First-principles data

Within r2SCAN-D4//PBE0-D3(BJ), the gas-phase reaction AsI3 + NH3 → AsI2(NH2) + HI (remark: not checked against measurements) is found to have a ΔH_rxn at 298 K of 63.9 kJ mol⁻¹. the gas-phase reaction SnEt4 → SnHEt3 + C2H4 was studied in r2SCAN-D4//PBE0-D3(BJ) (remark: not checked against measurements), where its ΔH_rxn at 298 K equals 110.5 kJ mol⁻¹. Within r2SCAN-D4//PBE0-D3(BJ), the gas-phase reaction Al(C2H5)2Cp → Al(C2H5)Cp + C2H5 (remark: not checked against measurements) is found to have a Δ_rH(298 K) of 270.3 kJ mol⁻¹. the gas-phase silylation SiH2Cl2 + SiH2Cl2 → SiHCl2SiHCl2 + H2 was studied in r2SCAN-D4//ωB97X-D3(BJ) (remark: not checked against measurements), where its Δ_rH(298 K) equals 10.8 kJ mol⁻¹. Within CCSD(T)//ωB97X-D3(BJ), the gas-phase reaction HfI4 + SiH(NH2)3 → HfHI3 + SiI(NH2)3 (second reactant: a molecular model of a hydride on nitride; surface modeled: silicon nitride) (remark: not checked against measurements) is found to have a Δ_rH(298 K) of 100.9 kJ mol⁻¹. the gas-phase reaction Al(CH3CH(CH2)CH3)3 → Al(CH3CH(CH2)CH3)2 + CH3CH(CH2)CH3 was studied in rev-vdW-DF2//PBE0-D3(BJ) (remark: not checked against measurements), where its Δ_rH(298 K) equals 308.7 kJ mol⁻¹. Within ωB97M-V//PBE0-D3(BJ), the gas-phase reaction Ga(OtBu)3 + HF → GaF(OtBu)2 + tBuOH (remark: not checked against measurements) is found to have a ΔH_rxn at 298 K of -19.5 kJ mol⁻¹, a reaction free energy at 298 K and 1 bar of -36 kJ mol⁻¹, a reaction free energy at 500 K and 1 bar of -49 kJ mol⁻¹ and a reaction free energy at 700 K and 1 bar of -63 kJ mol⁻¹. Within PBE0-D3(BJ)//ωB97X-D3(BJ), the insertion channel of the gas-phase SiH2 + IrCl(CO)3 reaction leading to Ir(SiH2Cl)(CO)3 (remark: the same calculation in ωB97M-V missed its lab check on transition metals' reaction enthalpies) is found to have a Δ_rH(298 K) of -304.3 kJ mol⁻¹. the gas-phase reaction GeH3(NiPr2) → GeH4 + iPrN=CMe2 was studied in r2SCAN-D4//PBE0-D3(BJ) (remark: not checked against measurements), where its ΔH_rxn at 298 K equals 49.5 kJ mol⁻¹. the gas-phase reaction CH3C(O)OH + Si(NH2)4 → NH3 + Si(NH2)3(OC(O)(CH3)) (second reactant: a molecular model of an amino group; surface modeled: silicon nitride) was studied in ωB97M-V//ωB97X-D3(BJ) (remark: not checked against measurements), where its Δ_rH(298 K) equals -46.1 kJ mol⁻¹, its Gibbs free energy of the products relative to the reactants at 100 °C and 1 bar equals -42.2 kJ mol⁻¹, its Gibbs free energy of the products relative to the reactants at 200 °C and 1 bar equals -40.5 kJ mol⁻¹, its Gibbs free energy of the products relative to the reactants at 300 °C and 1 bar equals -38.6 kJ mol⁻¹ and its Gibbs free energy of the products relative to the reactants at 400 °C and 1 bar equals -36.6 kJ mol⁻¹. Within CCSD(T)//PBE0-D3(BJ), the gas-phase reaction MoO2I → MoOI + O (remark: not checked against measurements) is found to have a Δ_rH(298 K) of 606.0 kJ mol⁻¹. the homogeneous gas reaction MoO2Cl2 + SiCl3 → MoO2Cl + SiCl4 (abstraction route) was studied in PW6B95-D3(BJ)//ωB97X-D3(BJ) (remark: the same calculation in ωB97M-V missed its lab check on transition metals' reaction enthalpies), where its Δ_rH(298 K) equals -40.3 kJ mol⁻¹. Within r2SCAN+rVV10//PBE0-D3(BJ), the gas-phase reaction Al(N(CH3)2)2(hfac) → Al(N(CH3)2)(hfac) + N(CH3)2 (hfac: hexafluoroacetylacetonate) (remark: not checked against measurements) is found to have a Δ_rH(298 K) of 271.8 kJ mol⁻¹. the gas-phase ligand-exchange reaction SiHCl3 + SiH(CH3)3 → SiH2Cl2 + SiCl(CH3)3 was studied in r2SCAN-D4//ωB97X-D3(BJ) (remark: not checked against measurements), where its Δ_rH(298 K) equals -19.9 kJ mol⁻¹. Within ωB97M-V//PBE0-D3(BJ), the gas-phase reaction cyclo[C(C(CH2)(CH3))CHCHC(CH3)CHCH] → cyclo[C(C(CH2)2)CHCHC(CH3)CHCH] + H is found to have a Δ_rH(298 K) of 367.4 kJ mol⁻¹. Within ωB97M-V//PBE0-D3(BJ) in PySCF, the gas-phase reaction Si(nPr)(OMe)3 + H2O → Si(nPr)(OH)(OMe)2 + MeOH (remark: not checked against measurements) is found to have a ΔH_rxn at 298 K of 1.6 kJ mol⁻¹. Within r2SCAN-D4//ωB97X-D3(BJ), the gas-phase oxidative addition Pt(CH3)2(cod) + Si2H6 → Pt(SiH3)2(CH3)2(cod) (cod: 1,5-cyclooctadiene) (remark: the same calculation in ωB97M-V missed its lab check on transition metals' reaction enthalpies) is found to have a Δ_rH(298 K) of -28.3 kJ mol⁻¹. the gas-phase reaction Ni(CH2CHCH2)Cp → NiCp + CH2CHCH2 was studied in optB88-vdW//PBE0-D3(BJ) (remark: not checked against measurements), where its Δ_rH(298 K) equals 347.1 kJ mol⁻¹. the gas-phase reaction Ni(acac)2 + H2O → Ni(OH)(acac) + Hacac (acac: acetylacetonato) was studied in PBE0-D3(BJ) (remark: not checked against measurements; a ground state's spin is unsure), where its ΔH_rxn at 298 K equals 101.1 kJ mol⁻¹ and its entropy of reaction at 298 K and 1 bar equals 88 J/(mol K). the gas-phase reaction Si(CH3)3(OCH3) + cyclo[NHSiH2NHSiH2] → Si(CH3)3(NHSiH2NHSiH2OCH3) (second reactant: a molecular model of a silazane ring of two Si; surface modeled: silicon nitride) was studied in r2SCAN-D4//ωB97X-D3(BJ) (remark: not checked against measurements; a structure keeps a stray imaginary mode), where its Δ_rH(298 K) equals -106.5 kJ mol⁻¹. the gas-phase reaction PtO2 → PtO + O was studied in RPBE//PBE0-D3(BJ) (remark: not checked against measurements), where its Δ_rH(298 K) equals 488.0 kJ mol⁻¹. Within ωB97M(2)//PBE0-D3(BJ), the gas-phase reaction Al(C2H5)2(CH3O) → Al(C2H5)(CH3O) + C2H5 (remark: not checked against measurements) is found to have a Δ_rH(298 K) of 323.7 kJ mol⁻¹. the gas-phase reaction Sc(N(CH3)2)3 → Sc(CH3NCH2)(N(CH3)2) + HN(CH3)2 was studied in RPBE//PBE0-D3(BJ) (remark: not checked against measurements), where its Δ_rH(298 K) equals 205.5 kJ mol⁻¹. the gas-phase reaction Pt(MeCp)Me3 + HF → PtMe3F + MeCpH was studied in ωB97M-V//PBE0-D3(BJ) (remark: not checked against measurements), where its ΔH_rxn at 298 K equals 131.6 kJ mol⁻¹, its reaction free energy at 298 K and 1 bar equals 116 kJ mol⁻¹, its reaction free energy at 500 K and 1 bar equals 105 kJ mol⁻¹ and its reaction free energy at 700 K and 1 bar equals 95 kJ mol⁻¹.